Computed values

S (space group P3221), biaxially strained by +1.5% in the (0001) plane, cell otherwise fixed by r2SCAN+D4 -> conduction-band effective mass 0.70 mₑ
BaSn2Bi2 (space group P-3m1) by LAK (remark: doubtful) -> average DOS within approximately ±0.2 eV of the Fermi level 0.436 states/eV per atom
PbSnSTe (space group R3m), biaxially strained by +1.2% in the (11-20) plane by DFT (PBE) -> total energy per atom referenced to zero strain 1.222 meV atom⁻¹, ⟨σ∥⟩ (tension positive) 0.647 GPa
Al4SbAs3 (space group Pmm2) by PBE+D3(BJ) -> Voigt–Reuss–Hill shear modulus 37.86 GPa, Hill-averaged Young's modulus 95.48 GPa, Poisson's ratio (Voigt–Reuss–Hill average) 0.261, calculated Vickers hardness (empirical relation) 5.717 GPa, longitudinal wave velocity of the polycrystalline aggregate 5.491 km s⁻¹
cubic Cs2AgSbBr6, biaxially strained by -3% in the (001) plane, cell otherwise fixed by HSE06@PBE -> calculated bandgap 1.4 eV; vs measured: unstrained Cs2AgSbBr6 (double perovskite, Fm-3m): band gap = 1.64 eV (indirect)
VCoSi (space group F-43m) by DFT (PBE) -> conduction-band effective mass 0.37 mₑ
InGaP2 (space group P3m1), +3% strain applied along the [11-20] axis by HSE06@PBE -> calculated direct band gap 1.196 eV; vs measured: unstrained Ga0.5In0.5P (alloy, F-43m): band gap = 1.9 eV (298 K, direct, random alloy (disordered Ga/In))
Ge2SbGaTe5 (space group P3m1) by rev-vdW-DF2 -> average DOS within approximately ±0.2 eV of the Fermi level 0.280 states/eV per atom
SbVC2, 2D slab by HSE06 hybrid DFT -> calculated bandgap 0.9 eV
La8Te (space group P-62m), +4.5% shear deformation between [11-20] and [1-100] by PET-MAD-S 1.6 (machine-learned potential) -> total energy per atom referenced to zero strain 2.566 meV atom⁻¹, tangential stress 0.544 GPa
PtNiGe2 (space group Pmc21), -3% strain applied along the [001] axis by DFT (PBEsol) -> atomic volume 15 Å^3/atom
VPd3Ni2SiGe2 (space group Pm) by revTPSS -> calculated bandgap 0.0 eV